Fe5Au4Ag [Imma] was studied in PBE, where its magnetization M equals 1.47 μB/atom.
cobalt monoaluminide [C2/m] (+2% isotropic strain within the (010) plane) was studied in PBEsol, where its magnetization M equals 0.11 μB/atom.
Co2Pd [I4/mcm] was studied in PBEsol, where its magnetization M equals 1.35 μB/atom.
V3O4 [Fd-3m] (-1.2% biaxial strain in the (001) plane) was studied in PBEsol, where its magnetization M equals 0.93 μB/atom.
weberite-type Na2CoGaF7 was studied in r²SCAN, where its magnetization M equals 0.27 μB/atom.
Within PBEsol, CoNi2Cu [P2/m] (-1.2% isotropic strain within the (010) plane) is found to have a magnetization M of 0.70 μB/atom.
rock-salt CrN [Fm-3m] was studied in LDA (remark: not the ground state), where its magnetization M equals 0.72 μB/atom.
Within LDA, Mn2SSe [P-6m2] (at 4 GPa) is found to have a magnetization M of 1.10 μB/atom.
CdMnSe2 [Pm] (+3% isotropic strain within the (100) plane) was studied in AM05, where its magnetization M equals 0.00 μB/atom.
Within PBE+U, Cs2Na4Ni2O5 [P42/mnm] is found to have a magnetization M of 0.00 μB/atom.
Within PBE, VHfCN [P4/mmm] (-1% isotropic strain within the (001) plane) (remark: doubtful) is found to have a magnetization M of 0.05 μB/atom.
InFeSeTe [P3m1] was studied in r²SCAN, where its magnetization M equals 0.70 μB/atom.